Calculated properties

Compound & System & Method & Remark & Result \\
\hline
the reaction SiHCH3* → SiCH3* + H* on Si-terminated TaSi2(10-12) & - & r²SCAN+rVV10//rev-vdW-DF2 & the same calculation in rev-vdW-DF2 missed its lab check; the surface itself rearranges & activation energy from the adsorbed reactant 0.08 eV \\
the reaction HCOO* → HCO* + O* on Ru(10-15) & - & optB88-vdW//rev-vdW-DF2 & the same calculation in rev-vdW-DF2 missed its lab check; a much lower path may exist & activation energy from the adsorbed reactant 1.22 eV \\
decomposition of HCHO* into CH$_2$* and O* over the Mo/Si-terminated (110) facet of MoSi$_2$ in its tetragonal phase & - & RPBE//rev-vdW-DF2 & - & activation energy from the adsorbed reactant 0.76 eV; apparent activation energy relative to the gas-phase reactant -0.32 eV \\
decomposition of chemisorbed or physisorbed TiI3 to surface-bound TiI2 and I on Si/Ti-terminated Ti5Si3(0001) & - & rev-vdW-DF2 & this method missed its lab check; the saddle is mainly another motion than the bond's breaking & activation energy from the adsorbed reactant 0.04 eV \\
SiFI$_2$* -> SiFI* + I* on PtSi(011) with Si termination, in the b < a < c setting & - & r²SCAN+rVV10//rev-vdW-DF2 & the same calculation in rev-vdW-DF2 missed its lab check; the saddle has no imaginary mode on a rigid slab & activation energy from the adsorbed reactant 0.09 eV \\
dissociation of adsorbed SiCl$_4$ into adsorbed SiCl$_3$ and Cl on Si/Ti-terminated C54 TiSi$_2$(131) (a < b < c setting) & - & RPBE//rev-vdW-DF2 & the reactant is unbound in this method, so this means little & activation energy from the adsorbed reactant 0.20 eV \\
loss of one I atom from adsorbed SiI$_2$ to the Ni/Si-terminated NiSi(111) surface, leaving SiI* and I* & - & optB88-vdW//rev-vdW-DF2 & the same calculation in rev-vdW-DF2 missed its lab check; the surface itself rearranges; a bond is so stretched that an adsorbate may be little more than its pieces; the saddle has no imaginary mode on a rigid slab; the barrier may be too low, as DFT didn't follow the whole path & activation energy from the adsorbed reactant 0.04 eV \\
reaction Mo(N(CH3)2)2(NH3)* → Mo(N(CH3)2)(NH3)* + N(CH3)2* on Mo/N-terminated β-Mo2N(001) & - & rev-vdW-DF2 & this method missed its lab check & activation energy from the adsorbed reactant 1.10 eV \\
bond scission of adsorbed SiH$_3$ that gives SiH$_2$* and H* on copper (111) & - & r²SCAN+rVV10//rev-vdW-DF2 & the same calculation in rev-vdW-DF2 missed its lab check & activation energy from the adsorbed reactant 0.28 eV \\
bond scission of adsorbed NHNH that gives NHN* and H* on molybdenum (111) & - & optB88-vdW//rev-vdW-DF2 & the same calculation in rev-vdW-DF2 missed its lab check & activation energy from the adsorbed reactant 0.76 eV; apparent activation energy relative to the gas-phase reactant -2.24 eV \\
the reaction SiH3OC(CH3)(CHC(CH3)(O))* → acac* + SiH3* on Rh(211) & acac: acetylacetonate & RPBE//rev-vdW-DF2 & a lower, chelated state may have been missed; the path may rise further; it probably has a faster way to split; only an estimate, as no saddle converged; further bonds break past the saddle & activation energy from the adsorbed reactant 0.19 eV \\
the reaction SiClI2* → SiClI* + I* on Si-terminated NiSi2(111) & - & rev-vdW-DF2 & this method missed its lab check & activation energy from the adsorbed reactant 0.52 eV \\
the reaction Ta(C2H5)Br4* → Ta(C2H4)Br4* + H* on Al-terminated Al3Ta(110) & - & RPBE//rev-vdW-DF2 & the barrier may be too low, as DFT didn't follow the whole path & activation energy from the adsorbed reactant 0.73 eV \\
CH$_3$CH$_2$CH$_2$CH* → CH$_3$CH$_2$CH$_2$C* + H* on the Si-terminated CoSi$_2$(111) surface & - & RPBE//rev-vdW-DF2 & - & activation energy from the adsorbed reactant 1.36 eV \\
the reaction CO2* → CO* + O* on N/Ti-terminated TiN(100) & - & rev-vdW-DF2 & this method missed its lab check & activation energy from the adsorbed reactant 0.63 eV; apparent activation energy relative to the gas-phase reactant -0.25 eV \\
bond scission of adsorbed CH$_3$CO that gives CH$_3$C* and O* on platinum (111) & - & rev-vdW-DF2 & this method missed its lab check & activation energy from the adsorbed reactant 2.04 eV \\
decomposition of chemisorbed or physisorbed AlCl2F to surface-bound AlCl2 and F on Al/Rh-terminated RhAl(110) & - & RPBE//rev-vdW-DF2 & - & activation energy from the adsorbed reactant 0.63 eV; apparent activation energy relative to the gas-phase reactant -0.52 eV \\
the reaction cyclo[CH2CH2CH2CH2CH2CH]* → cyclo[CH2CH2CH2CH2CHCH]* + H* on Al-terminated Al3Ti(110) & - & optB88-vdW//rev-vdW-DF2 & the same calculation in rev-vdW-DF2 missed its lab check & activation energy from the adsorbed reactant 1.29 eV \\
TaBr$_4$* → TaBr$_3$* + Br* on the N-terminated ε-TaN(10-11) surface & - & RPBE//rev-vdW-DF2 & - & activation energy from the adsorbed reactant 0.33 eV \\
decomposition of adsorbed Al(CH$_3$)I to adsorbed AlI and adsorbed CH$_3$ on Al/Sc-terminated Al$_3$Sc(111) & - & optB88-vdW//rev-vdW-DF2 & the same calculation in rev-vdW-DF2 missed its lab check & activation energy from the adsorbed reactant 1.20 eV \\
reaction Ti(CH3)2Cp2* → Ti(cyclo[CCHCHCHCH])(CH3)2(Cp)* + H* on Si-terminated TiSi(210) (axes b < c < a) & - & rev-vdW-DF2 & this method missed its lab check & activation energy from the adsorbed reactant 1.21 eV; apparent activation energy relative to the gas-phase reactant 0.13 eV \\
reaction Co(Cp)* → Co(cyclo[CCHCHCHCH])* + H* on Co(0001) & - & rev-vdW-DF2 & this method missed its lab check & activation energy from the adsorbed reactant 1.07 eV \\
reaction SiHI$_2$(a) → SiI$_2$(a) + H(a) on RhSi(011) in the MnP structure with Si termination (axes b < a < c) & - & optB88-vdW//rev-vdW-DF2 & the same calculation in rev-vdW-DF2 missed its lab check & activation energy from the adsorbed reactant 0.36 eV \\
the reaction HI* → H* + I* on Si-terminated Mo3Si(110) & - & r²SCAN+rVV10//rev-vdW-DF2 & the same calculation in rev-vdW-DF2 missed its lab check & activation energy from the adsorbed reactant 0.12 eV; apparent activation energy relative to the gas-phase reactant -0.44 eV \\
reaction Ir(CO)* → Ir* + CO* on Ir(111) precovered with 5.8 CO per nm² & surface cell area 1.03 nm² & rev-vdW-DF2 & this method missed its lab check on clean surfaces' barriers & activation energy from the adsorbed reactant 0.83 eV; E$_{TS}$(covered) − E$_{TS}$(clean), both relative to the gas phase 0.59 eV \\
the reaction Sc(acac)* → Sc* + acac* on Sc/Si-terminated ScSi(010) (axes c < a < b) & acac: acetylacetonate & r²SCAN+rVV10//rev-vdW-DF2 & the same calculation in rev-vdW-DF2 missed its lab check; the program warned about an electronic state & activation energy from the adsorbed reactant 2.65 eV \\
CH$_2$CNH* → CH$_2$CN* + H* on the Al-terminated RuAl(100) surface & - & optB88-vdW//rev-vdW-DF2 & the same calculation in rev-vdW-DF2 missed its lab check & activation energy from the adsorbed reactant 1.58 eV; apparent activation energy relative to the gas-phase reactant -0.95 eV \\
AlF$_3$(ads) → AlF$_2$(ads) + F(ads) on Al-terminated γ-TiAl(110) & - & RPBE//rev-vdW-DF2 & - & activation energy from the adsorbed reactant 0.68 eV; apparent activation energy relative to the gas-phase reactant -0.97 eV \\
step Al(acac)I2_ads → AlI$_2$_ads + acac_ads on the Al/Ni-terminated NiAl(110) slab & acac: acetylacetonate & optB88-vdW//rev-vdW-DF2 & the same calculation in rev-vdW-DF2 missed its lab check; the path may rise further; only an estimate, as no saddle converged; further bonds break past the saddle & activation energy from the adsorbed reactant 0.63 eV; apparent activation energy relative to the gas-phase reactant -0.46 eV \\
decomposition of adsorbed Al(CH$_3$)$_3$ to adsorbed Al(CH$_3$)$_2$ and adsorbed CH$_3$ on the W(110) surface & - & optB88-vdW//rev-vdW-DF2 & the same calculation in rev-vdW-DF2 missed its lab check; the saddle is mainly another motion than the bond's breaking & activation energy from the adsorbed reactant 0.02 eV; apparent activation energy relative to the gas-phase reactant -1.73 eV \\
loss of one H atom from adsorbed CH$_3$CHCHC to the Al/Ir-terminated IrAl(110) surface, leaving CH$_2$CHCHC* and H* & - & r²SCAN+rVV10//rev-vdW-DF2 & the same calculation in rev-vdW-DF2 missed its lab check & activation energy from the adsorbed reactant 0.73 eV \\